Calculated properties

Fe3Al in Fm-3m, Pt substituting for Al, 1 in 8 | PBEsol+DMFT | largest paramagnetic-state d-shell local moment at long times: 2.203 μB | largest instantaneous d-electron local moment: 2.541 μB
antifluorite magnesium methanide, substitutional Pd on the Mg site (Pd_{Mg}), 2.5% Pd | PBEsol+DMFT | largest paramagnetic-state d-shell local moment at long times: 0.040 μB | largest instantaneous d-electron local moment: 0.485 μB
Y₃MnAlS₇ in P6₃, no. 173, substitutional Bi on the S site (Bi_{S}) (site 3 of 3), 1 in 14 | PBEsol+DMFT (remark: not the ground state) | largest paramagnetic-state d-shell local moment at long times: 4.559 μB | largest instantaneous d-electron local moment: 4.612 μB
Co8Sn in I4/mmm, (101) surface, 9.7 Å film | PBEsol+DMFT | largest paramagnetic-state d-shell local moment at long times: 1.418 μB | largest instantaneous d-electron local moment: 1.790 μB | quasiparticle mass renormalisation: 2.928
melilite-type Sr₂CoGe₂O₇, substitutional Ga on the Co site (Ga_{Co}), 1 in 4 | PBEsol+DMFT | largest paramagnetic-state d-shell local moment at long times: 2.874 μB | largest instantaneous d-electron local moment: 2.898 μB
B2 ruthenium monoaluminide in Pm3̄m, no. 221, substitutional Cr on the Al site (Cr_{Al}), 1 in 16 | PBEsol+DMFT | largest paramagnetic-state d-shell local moment at long times: 0.413 μB | largest instantaneous d-electron local moment: 1.919 μB
FeRhSe₂ in P4̄m2, no. 115, substitutional Te on the Se site (Te_{Se}), 6.25% Te | PBEsol+DMFT | largest paramagnetic-state d-shell local moment at long times: 1.263 μB | largest instantaneous d-electron local moment: 2.273 μB
Y₂NiAs₂ in P6₃/mmc, no. 194, substitutional Sc on the Y site (Sc_{Y}), 1 in 12 | PBEsol+DMFT | largest paramagnetic-state d-shell local moment at long times: 0.048 μB | largest instantaneous d-electron local moment: 0.966 μB
L10 CoNi, neutral Co-site vacancy (V_{Co}), 32-atom cell | PBEsol+DMFT | largest paramagnetic-state d-shell local moment at long times: 1.205 μB | largest instantaneous d-electron local moment: 1.739 μB
RhCoNi₄Al₆ in Pmm2, no. 25, neutral Ni-site vacancy (V_{Ni}) (site 4 of 4), 24-atom cell | PBEsol+DMFT | largest paramagnetic-state d-shell local moment at long times: 0.340 μB | largest instantaneous d-electron local moment: 1.357 μB
La2Ir4CoAs3 in P-4m2 | PBEsol+DMFT | largest paramagnetic-state d-shell local moment at long times: 1.172 μB | largest instantaneous d-electron local moment: 1.707 μB
TiNi₃Si₄ in Pmc2₁, no. 26, substitutional Sb on the Si site (Sb_{Si}) (site 3 of 4), 12.5% Sb | PBEsol+DMFT | largest paramagnetic-state d-shell local moment at long times: 0.137 μB | largest instantaneous d-electron local moment: 1.609 μB
V₃W₃N₄ in P4mm, no. 99 | PBEsol+DMFT | largest paramagnetic-state d-shell local moment at long times: 0.195 μB | largest instantaneous d-electron local moment: 1.748 μB
Fe₄Pd₅(100) surface in I4/mmm, no. 139, 8.0 Å film | PBEsol+DMFT | largest paramagnetic-state d-shell local moment at long times: 2.752 μB | largest instantaneous d-electron local moment: 2.924 μB
Co6Pd in I4/mmm, (100) surface, 5.1 Å film | PBEsol+DMFT | largest paramagnetic-state d-shell local moment at long times: 1.640 μB | largest instantaneous d-electron local moment: 1.881 μB | quasiparticle mass renormalisation: 4.282
ScTi2Co3 in P4/mmm, (110) surface, 8.4 Å film | PBEsol+DMFT | largest paramagnetic-state d-shell local moment at long times: 0.258 μB | largest instantaneous d-electron local moment: 1.645 μB | quasiparticle mass renormalisation: 1.369
Co₂Ni₂InSb(112̄0) surface in P6̄m2, no. 187, 6.4 Å film | PBEsol+DMFT (remark: not the ground state) | largest paramagnetic-state d-shell local moment at long times: 1.416 μB | largest instantaneous d-electron local moment: 1.769 μB | quasiparticle mass renormalisation: 3.148
FeAl₂ in P4/mmm, no. 123, substitutional Cu on the Fe site (Cu_{Fe}), 1 in 8 | PBEsol+DMFT | largest paramagnetic-state d-shell local moment at long times: 0.634 μB | largest instantaneous d-electron local moment: 1.744 μB
VPd₂NiGe₂(001) surface in P2₁/m, no. 11, 7.2 Å film | PBEsol+DMFT | largest paramagnetic-state d-shell local moment at long times: 2.443 μB | largest instantaneous d-electron local moment: 2.879 μB
FeTi2Si2 in C2/m | PBEsol+DMFT | largest paramagnetic-state d-shell local moment at long times: 0.181 μB | largest instantaneous d-electron local moment: 1.670 μB | quasiparticle mass renormalisation: 1.245
WCrFeAl(110) surface in F4̄3m, no. 216, 6.2 Å film | PBEsol+DMFT | largest paramagnetic-state d-shell local moment at long times: 2.971 μB | largest instantaneous d-electron local moment: 3.346 μB
Sr₂NiCuSb₂ in P6̄m2, no. 187 | PBEsol+DMFT | largest paramagnetic-state d-shell local moment at long times: 0.302 μB | largest instantaneous d-electron local moment: 0.939 μB
CrPt4PdP in P4/mmm | PBEsol+DMFT | largest paramagnetic-state d-shell local moment at long times: 3.766 μB | largest instantaneous d-electron local moment: 3.954 μB
Co2B in I4/mcm | PBEsol+DMFT | largest paramagnetic-state d-shell local moment at long times: 0.425 μB | largest instantaneous d-electron local moment: 1.483 μB